- rhombohedral HgZn₃S₃Te (R3m, No. 160), +1.6% uniaxial strain along [1-100]: PET-MAD-S 1.6+D3(BJ) (machine-learned potential) strain energy 0.998 meV/atom, uniaxial stress (+ tensile, − compressive) 0.945 GPa